Within DFT-PBEsol, rutile GeO2 (0 0 1) [P42/mnm] (slab thickness = 5.8 Å) (remark: doubtful) is found to have a geometric slab thickness excluding atomic radii of 5.818 Å.
α-Fe (0 0 1) (slab thickness = 9.8 Å) was studied in DFT-PBEsol (remark: doubtful), where its geometric slab thickness excluding atomic radii equals 8.397 Å.
NiH (0 0 1) [Fm-3m] (slab thickness = 11.2 Å) was studied in DFT-PBE, where its geometric slab thickness excluding atomic radii equals 9.624 Å and its shortest interatomic distance d_min equals 1.770 Å.
HInO2 (1 0 0) [Pmn21] (slab thickness = 8.1 Å) was studied in DFT (LDA), where its geometric slab thickness excluding atomic radii equals 6.720 Å.
SrAlSnH (11-20) [P3m1] (slab thickness = 8.9 Å) was studied in DFT-r2SCAN, where its geometric slab thickness excluding atomic radii equals 8.954 Å and its shortest interatomic distance d_min equals 1.652 Å.
Within DFT-PBE, matlockite-type BaHCl (1 0 0) (slab thickness = 8.8 Å) is found to have a geometric slab thickness excluding atomic radii of 6.700 Å and a shortest interatomic distance d_min of 2.551 Å.
NaBH4 (0 0 1) [P42/nmc] (slab thickness = 8.7 Å) was studied in DFT-PBEsol, where its geometric slab thickness excluding atomic radii equals 7.343 Å and its shortest interatomic distance d_min equals 1.231 Å.
Within DFT-PBEsol, the (11-20) surface of Si2CGe [R3m] (5.0 Å film) is found to have a geometric slab thickness excluding atomic radii of 4.694 Å and a shortest interatomic distance d_min of 1.800 Å.
Within DFT-PBEsol, ZrCoH3 (1 0 0) [Cmcm] (slab thickness = 5.3 Å) is found to have a geometric slab thickness excluding atomic radii of 3.979 Å and a shortest interatomic distance d_min of 1.586 Å.
Within DFT-PBE, CsRbH2 (11-20) [R-3m] (slab thickness = 6.6 Å) is found to have a geometric slab thickness excluding atomic radii of 4.448 Å and a shortest interatomic distance d_min of 2.962 Å.
Within DFT-PBE, tetragonal MgH2 (0 0 1) (slab thickness = 9.0 Å) is found to have a geometric slab thickness excluding atomic radii of 7.760 Å and a shortest interatomic distance d_min of 1.834 Å.
Within DFT-PBE, the (001) surface of rock-salt LiCl [Fm-3m] (15.4 Å film) is found to have a geometric slab thickness excluding atomic radii of 13.02 Å and a shortest interatomic distance d_min of 2.452 Å.
tetragonal TiH2 (1 0 1) (slab thickness = 12.6 Å) was studied in DFT-PBEsol, where its geometric slab thickness excluding atomic radii equals 11.73 Å and its shortest interatomic distance d_min equals 1.864 Å.
HfTiH4 (11-20) [R-3m] (slab thickness = 8.2 Å) was studied in DFT-PBE, where its geometric slab thickness excluding atomic radii equals 6.785 Å and its shortest interatomic distance d_min equals 1.819 Å.
The (010) surface of cotunnite-type CaH2 [Pnma] (5.4 Å film) was studied in DFT-r2SCAN, where its geometric slab thickness excluding atomic radii equals 4.411 Å and its shortest interatomic distance d_min equals 2.118 Å.
Within DFT-PBE, CaHF (1 1 0) [F-43m] (slab thickness = 7.7 Å) is found to have a geometric slab thickness excluding atomic radii of 5.920 Å and a shortest interatomic distance d_min of 2.230 Å.